Computed values

1. SnNi3 (P6_3/mmc, no. 194), Lu_Sn defect, 1 in every 6 substituted: r²SCAN+SOC N(E) within ~0.4 eV of EF 0.828 states/eV per atom
2. NiRu7Si12 (C222): r²SCAN N(E) within ~0.4 eV of EF 0.319 states/eV per atom
3. CuNbMg14 (P-6m2, no. 187), v_Mg[0] defect (next to 2 Cu and 10 Mg), 48-atom host supercell: HSE06 N(E) within ~0.4 eV of EF 0.359 states/eV per atom
4. TiSi2 (C2/c): WC N(E) within ~0.4 eV of EF 0.291 states/eV per atom
5. 1T-TiSe2, Au_Ti defect, 1 in every 9 substituted: r²SCAN+D3(BJ)-ATM N(E) within ~0.4 eV of EF 0.364 states/eV per atom
6. Ta3MoC2 (P3m1), Si substituting for C (next to 3 Mo and 3 Ta), 1 in 8: rev-vdW-DF2 N(E) within ~0.4 eV of EF 0.392 states/eV per atom
7. AlNi3Ca2Si4 (P-4m2, no. 115): PBEsol N(E) within ~0.4 eV of EF 0.423 states/eV per atom
8. La2Sc2Ge2N (I4/mmm), neutral La-on-Sc antisite, 35-atom cell: HSEsol N(E) within ~0.4 eV of EF 0.468 states/eV per atom